DFT results

dehydrated a-SiO2 surface carrying free OH groups (1.4 per nm²) alongside strained, exposed Si atoms, C atom (in CH3; bonded to 3 H, and to Si of the surface) of reacted AlMe2Cl (split into CH3AlCl (on O) and CH3 (on Si)), coverage = 0.69/nm2 by r2SCAN on r2SCAN+rVV10 geometries (remark: one small patch, and a learned potential made the glass; the surface is metastable, as it has a lower form; other products may be lower) => C Bader charge (ground state) -0.84 e, atoms-in-molecules (AIM) charge on C with the core vacancy present and its charge counted -1.44 e, adsorbate Bader electron gain in the core-hole state (overstates charge transfer) 0.20